formula & symmetry & method & minimum distance from H to its nearest neighbors [Å] & longest H–X distance (X = first-shell neighbor) [Å] \\
\hline
TaVH & Cm & PBEsol & 1.774 & 1.939 \\
sodium hydrogen sulfate (NaHSO₄) & No. 14 & r²SCAN & 1.004 & 1.004 \\